hexafluoroacetylacetone (enol) adsorbed on hydroxylated monoclinic HfO2(001), with 7.6 bridging OH per nm², coverage 0.95 per nm², intact | HSE06-D3//r2SCAN+rVV10 (remark: not checked against measurements; at best metastable, as a reacted form is lower in r2SCAN+rVV10) | adsorption energy, defined as E(adsorbate/surface) − E(surface) − E(free adsorbate) -1.07 eV
Ir(hfac)(CO)2 adsorbed on Ir(111) precovered with 5.6 CO per nm², 1.61 nm² cell, hfac: hexafluoroacetylacetonate | rev-vdW-DF2 (remark: this method missed its lab check on clean surfaces) | energy of adsorption (negative = exothermic) -1.51 eV | change in adsorbate binding energy from the clean surface (positive = weakened, negative = strengthened) 1.33 eV
CH$_3$NC(CH$_3$)NCH$_2$ on B/Ru(10$\bar{1}$5) at an B precoverage of 23.6 atoms/nm², 1.35 nm² cell | r2SCAN+rVV10//rev-vdW-DF2 (remark: the same calculation in rev-vdW-DF2 missed its lab check on clean surfaces; the surface itself rearranges; the search may have missed a lower arrangement of the layer) | energy of adsorption (negative = exothermic) -5.33 eV | change in adsorbate binding energy from the clean surface (positive = weakened, negative = strengthened) -1.21 eV
Rh(C$_2$H$_4$)$_2$(acac) on Rh(211) with 4.5 Si atoms nm⁻² preadsorbed, 1.78 nm² cell, acac: acetylacetonate | RPBE//rev-vdW-DF2 (remark: the same calculation in rev-vdW-DF2 missed its lab check on clean surfaces) | energy of adsorption (negative = exothermic) 0.09 eV
GeH4 adsorbed on bare rutile TiO2(110), coverage 0.87 per nm², intact | r2SCAN+rVV10 (remark: not checked against measurements; depends on the slab's thickness; at best metastable, as a reacted form is lower in r2SCAN+rVV10) | adsorption energy, defined as E(adsorbate/surface) − E(surface) − E(free adsorbate) -0.48 eV
Pt(MeCp)Me3 adsorbed on bare GaN(10-10), coverage 1.01 per nm², intact | ωB97M-V//r2SCAN+rVV10 (remark: not checked against measurements; partly dissociated, with a bond stretched by over 18%; at best metastable, as a reacted form is lower in r2SCAN+rVV10) | adsorption energy, defined as E(adsorbate/surface) − E(surface) − E(free adsorbate) -1.67 eV
HI on Ru/Si-terminated CsCl-type RuSi(110) precovered with 5.1 I atoms per square nanometre, 0.97 nm² cell | optB88-vdW//rev-vdW-DF2 (remark: the same calculation in rev-vdW-DF2 missed its lab check on clean surfaces) | energy of adsorption (negative = exothermic) -0.53 eV | change in adsorbate binding energy from the clean surface (positive = weakened, negative = strengthened) 0.02 eV
BCl$_3$ adsorbed on the β-Si$_3$N$_4$(0001) surface bearing 6.0 Cl and 6.0 NH groups per nm², coverage 0.67 per nm², intact | ωB97M-V//r2SCAN+rVV10 (remark: not checked against measurements) | adsorption energy, defined as E(adsorbate/surface) − E(surface) − E(free adsorbate) -0.32 eV
HCOOH on Br/Mo(321) at an Br precoverage of 6.3 atoms/nm², 1.11 nm² cell | rev-vdW-DF2 (remark: this method missed its lab check on clean surfaces) | energy of adsorption (negative = exothermic) -0.91 eV | change in adsorbate binding energy from the clean surface (positive = weakened, negative = strengthened) 0.86 eV
adsorbed HfI$_4$ on Si(111):H with every surface Si site bearing one H, coverage 0.87 per nm², intact | RPBE-D3//r2SCAN+rVV10 (remark: not checked against measurements) | adsorption energy, defined as E(adsorbate/surface) − E(surface) − E(free adsorbate) -0.48 eV
HNMe2 adsorbed on fluorinated hexagonal La2O3(0001), with 15.0 F per nm², coverage 0.83 per nm², intact | HSE06-D3//r2SCAN+rVV10 (remark: not checked against measurements; one of several forms of this termination; the surface is metastable, as it has a lower form) | adsorption energy, defined as E(adsorbate/surface) − E(surface) − E(free adsorbate) -1.17 eV
hexafluorobutadiene adsorbed on Ge(100)-(2×1), with one OH and one H on each dimer, and every OH on the same side of the row, coverage 0.78 per nm², intact | RPBE-D3//r2SCAN+rVV10 (remark: not checked against measurements; at best metastable, as a reacted form is lower in r2SCAN+rVV10) | adsorption energy, defined as E(adsorbate/surface) − E(surface) − E(free adsorbate) -0.31 eV
SiH2I2 adsorbed on Si-terminated NbSi2(10-12) precovered with 7.8 CH3 per nm², 1.53 nm² cell | RPBE//rev-vdW-DF2 (remark: the same calculation in rev-vdW-DF2 missed its lab check on clean surfaces; the surface itself rearranges; an adsorbed state may be short-lived; it may split as it lands; may include a further rebuilding of the surface) | energy of adsorption (negative = exothermic) 0.19 eV
SiF$_2$I$_2$ adsorbate on the Si-terminated (021) surface of ZrSi$_2$ (axis setting c < a < b) | optB88-vdW//rev-vdW-DF2 (remark: the same calculation in rev-vdW-DF2 missed its lab check; some starts fell apart, so it may be short-lived) | energy of adsorption (negative = exothermic) -0.68 eV | E$_f$ (vs. HF(g), SiH$_4$(g), HI(g), H$_2$(g)) -4.58 eV
Cu(iPr-amd) adsorbed on Al-terminated θ-CuAl2(001) precovered with 16.4 H per nm², 1.83 nm² cell, iPr-amd: N,N'-diisopropylacetamidinate | r2SCAN+rVV10//rev-vdW-DF2 (remark: the same calculation in rev-vdW-DF2 missed its lab check on clean surfaces; the surface itself rearranges; the layer rearranges into a higher form than its reference, and a lower one may exist; may include a further rebuilding of the surface) | energy of adsorption (negative = exothermic) -4.48 eV | change in adsorbate binding energy from the clean surface (positive = weakened, negative = strengthened) 0.19 eV
Ru(dmbd)(CO)3 adsorbed on Al-terminated RuAl(100) precovered with 1.9 CH3CH(CH2)CH3 per nm², 1.61 nm² cell, dmbd: 2,3-dimethylbutadiene | RPBE//rev-vdW-DF2 (remark: the same calculation in rev-vdW-DF2 missed its lab check on clean surfaces) | energy of adsorption (negative = exothermic) 0.42 eV | change in adsorbate binding energy from the clean surface (positive = weakened, negative = strengthened) 0.17 eV